DFT results

With rev-vdW-DF2, we obtain for the reaction W((CH3)3CN)2(N(CH3)2)2(g) + 3 SiH2Cl2(g) → WSi2(s) + 2 CH3C(CH2)CH3(g) + 2 CH3NCH2(g) + SiCl2(g) + 4 HCl(g) + 2 NH3(g) (remark: this method missed its lab check, putting depositions too far uphill) a ΔE_rxn (electronic) of 5.91 eV, a free energy of reaction, ΔGr, at 200 °C and a partial pressure of 1 bar for each gas of 0.72 eV, a free energy of reaction, ΔGr, at 300 °C and a partial pressure of 1 bar for each gas of -0.30 eV and a free energy of reaction, ΔGr, at 400 °C and a partial pressure of 1 bar for each gas of -1.31 eV. Calculations on an Mo atom inserted into amorphous La2Si2O7 (midgap Fermi level) with DD-PBE0 on r2SCAN geometries (remark: not checked against measurements; a learned potential made the glass; a higher charge may be more stable) yield a stable charge state q of 4 e. Calculations on zirconium-doped rutile GeO2 (P42/mnm), 6.25% Ge-site substitution, 2.2×10²¹ cm⁻³ (periodically doped with neutral impurities, r2SCAN cell parameters from before doping, excluding SOC) with TASK on r2SCAN geometries (remark: not checked against measurements) yield a centroid of the Zr d resonance in the conduction band with respect to the VBM of 5.79 eV, a lower edge of the Zr d level in the conduction band relative to the VBM of 5.08 eV, an upper limit of the conduction-band Zr d level above the valence band maximum (VBM) of 6.40 eV, an occupancy of the Zr d level in the conduction band of 0.0 % and a Zr site-projected character of the CB-resonant Zr d state of 65 %. With r2SCAN ΔSCF on r2SCAN+rVV10 geometries, we obtain for a C atom (bonded to 3 H and Si; C-Si 1.86 Å) of intact adsorbed SiMe3(NHSiMe3) on bare β-Si3N4(0001) (coverage 0.67 per nm²) (remark: not checked against measurements; the surface is metastable, as it has a lower form; at best metastable, as a reacted form is lower) a core-level C 1s binding-energy shift (relative to C bonded to 3 H and Si in gaseous SiMe3(NHSiMe3)) of -0.04 eV, an initial-state part of the C 1s shift (relative to C bonded to 3 H and Si in gaseous SiMe3(NHSiMe3)) of 1.10 eV and a final-state (screening) part of the C 1s shift (relative to C bonded to 3 H and Si in gaseous SiMe3(NHSiMe3)) of -1.14 eV. With HSE06 on r2SCAN geometries, we obtain for an O atom (bonded to 1 In, 1 Ga and 1 Zn; 2.56 Å from the defect) at an O vacancy with one H 3.1 Å away (charge -1; as H on metal; the missing O was bonded to 1 In, 2 Ga and 1 Zn; the metals nearest to the vacant site are Zn at 1.6 Å, In at 2.0 Å, Ga at 2.3 Å, In at 3.2 Å and Ga at 3.4 Å) in underdense amorphous InGaZnO4 of density 5.24 g/cm³ (remark: such values missed their lab check; a learned potential made the glass; it may ionize in a larger cell; metals trap two of the electrons, and in HSE06 such forms are almost never as stable as charge +1; the sign means little, as η is near 1) a nuclear quadrupole coupling constant C_Q of ¹⁷O of -5.28 MHz. With GGA-PBEsol, we obtain for the Σ5 (110)/(7-10)[001] asymmetric tilt grain boundary in bcc Fe (remark: the same calculation in r2SCAN missed its lab check; the boundary has opposed moments) an excess energy of the grain boundary per unit area of 2.032 J/m². With optB88-vdW//rev-vdW-DF2, we obtain for the conversion of 5 MoF6 and 13 SiH3CH3 gas molecules into one formula unit of solid Mo5Si3 plus 10 SiF3CH3, 18 H2 and 3 CH4 in the gas phase (remark: this method missed its lab check, putting depositions too far uphill) a ΔE_rxn (electronic) of -37.00 eV, a free energy of reaction, ΔGr, at 200 °C and a partial pressure of 1 bar for each gas of -43.72 eV, a free energy of reaction, ΔGr, at 300 °C and a partial pressure of 1 bar for each gas of -45.04 eV and a free energy of reaction, ΔGr, at 400 °C and a partial pressure of 1 bar for each gas of -46.40 eV. With rev-vdW-DF2, we obtain for the reaction Ru(cod)(CO)3* → Ru(cyclo[CCH2CH2CHCHCH2CH2CH])(CO)3* + H* on Ru(0001) precovered with 7.5 NH per nm² (1.59 nm² cell, cod: 1,5-cyclooctadiene) (remark: this method missed its lab check on clean surfaces' barriers; the layer has a lower arrangement that the search missed; the barrier may be too high, as the path starts above the reactants' lowest state; the saddle has no imaginary mode on a rigid slab) a transition-state energy relative to the gas-phase reactant of -2.14 eV and a change in apparent activation energy relative to the clean surface, both measured from the gas phase of 1.61 eV.